DFT results

- CuSiPS [R3m]: r2SCAN (remark: doubtful) mean lattice thermal conductivity at 300 K 16.54 W/(m K), lattice thermal conductivity along the c axis at 300 K 12.42 W/(m K), mean lattice thermal conductivity at 300 K with a single isotope of each element 16.76 W/(m K)
- zinc-blende BeSe: PET-OMat-S (machine-learned potential) mean lattice thermal conductivity at 300 K 108.3 W/(m K), mean lattice thermal conductivity at 300 K with a single isotope of each element 267.4 W/(m K)
- 2H-GaSb: r2SCAN (remark: doubtful) mean lattice thermal conductivity at 300 K 30.01 W/(m K), lattice thermal conductivity along the c axis at 300 K 27.51 W/(m K), mean lattice thermal conductivity at 300 K with a single isotope of each element 30.65 W/(m K) [measured: GaSb (zincblende, F-43m): thermal conductivity 0.33 W/(cm K), thermal conductivity 33 W/(m K) (298 K)]
- HgZnTe₂ [P-4m2], -1.5% biaxial strain in the (001) plane: PET-OMat-S (machine-learned potential) mean lattice thermal conductivity at 300 K 1.652 W/(m K), lattice thermal conductivity across the c axis at 300 K 1.840 W/(m K), lattice thermal conductivity along the c axis at 300 K 1.276 W/(m K), mean lattice thermal conductivity at 300 K with a single isotope of each element 1.665 W/(m K)
- Be₂SSe [I-42d], at 5 GPa: PET-OMat-S (machine-learned potential) mean lattice thermal conductivity at 300 K 68.70 W/(m K), lattice thermal conductivity across the c axis at 300 K 68.51 W/(m K), lattice thermal conductivity along the c axis at 300 K 69.08 W/(m K), mean lattice thermal conductivity at 300 K with a single isotope of each element 91.90 W/(m K)
- Al₃As₂Sb [I-4m2], +2.25% biaxial strain in the (110) plane: PET-OMat-S+D3(BJ) (machine-learned potential) mean lattice thermal conductivity at 300 K 34.10 W/(m K), lattice thermal conductivity across the c axis at 300 K 38.74 W/(m K), mean lattice thermal conductivity at 300 K with a single isotope of each element 34.52 W/(m K)
- BiO₂ [C2/c]: r2SCAN (remark: doubtful: two programs disagree under PBEsol) mean lattice thermal conductivity at 300 K 4.939 W/(m K), mean lattice thermal conductivity at 300 K with a single isotope of each element 4.941 W/(m K)
- GaAlP₂ [P-4m2]: PET-OMat-S (machine-learned potential) mean lattice thermal conductivity at 300 K 44.25 W/(m K), lattice thermal conductivity across the c axis at 300 K 48.28 W/(m K), lattice thermal conductivity along the c axis at 300 K 36.20 W/(m K), mean lattice thermal conductivity at 300 K with a single isotope of each element 45.47 W/(m K)
- rock-salt MgTe: r2SCAN mean lattice thermal conductivity at 300 K 4.927 W/(m K), mean lattice thermal conductivity at 300 K with a single isotope of each element 5.011 W/(m K)
- Al₃AsSb₂ [P3m1], -0.8% biaxial strain in the (0001) plane: PET-MAD-S 1.6 (machine-learned potential) mean lattice thermal conductivity at 300 K 32.55 W/(m K), lattice thermal conductivity across the c axis at 300 K 34.89 W/(m K), lattice thermal conductivity along the c axis at 300 K 27.88 W/(m K), mean lattice thermal conductivity at 300 K with a single isotope of each element 33.09 W/(m K)
- Mg2NF [I41/amd]: PET-OMat-S (machine-learned potential) mean lattice thermal conductivity at 300 K 12.73 W/(m K), lattice thermal conductivity across the c axis at 300 K 14.58 W/(m K), lattice thermal conductivity along the c axis at 300 K 9.015 W/(m K), mean lattice thermal conductivity at 300 K with a single isotope of each element 12.95 W/(m K)
- B1 GaN: PBEsol mean lattice thermal conductivity at 300 K 9.540 W/(m K), mean lattice thermal conductivity at 300 K with a single isotope of each element 9.600 W/(m K) [measured: GaN (phase not stated): thermal conductivity 2.1 W/(cm K) (298 K, high-quality single crystal)]
- BeSO₄ [I-4]: PET-MAD-S 1.6 (machine-learned potential) mean lattice thermal conductivity at 300 K 16.50 W/(m K), lattice thermal conductivity across the c axis at 300 K 17.38 W/(m K), lattice thermal conductivity along the c axis at 300 K 14.74 W/(m K), mean lattice thermal conductivity at 300 K with a single isotope of each element 16.54 W/(m K)
- chalcopyrite MgSiAs₂: PET-OMat-S+D3(BJ) (machine-learned potential) mean lattice thermal conductivity at 300 K 8.950 W/(m K), lattice thermal conductivity across the c axis at 300 K 9.186 W/(m K), lattice thermal conductivity along the c axis at 300 K 8.477 W/(m K), mean lattice thermal conductivity at 300 K with a single isotope of each element 9.038 W/(m K)
- CaSnSe2 [R-3m]: PET-OMAD-S (machine-learned potential) (remark: doubtful) mean lattice thermal conductivity at 300 K 1.939 W/(m K), lattice thermal conductivity across the c axis at 300 K 1.834 W/(m K), lattice thermal conductivity along the c axis at 300 K 2.150 W/(m K), mean lattice thermal conductivity at 300 K with a single isotope of each element 1.960 W/(m K)
- InAl₃P₄ [P-4m2]: PET-OMat-S+D3(BJ) (machine-learned potential) mean lattice thermal conductivity at 300 K 28.22 W/(m K), lattice thermal conductivity across the c axis at 300 K 34.09 W/(m K), lattice thermal conductivity along the c axis at 300 K 16.46 W/(m K), mean lattice thermal conductivity at 300 K with a single isotope of each element 28.27 W/(m K)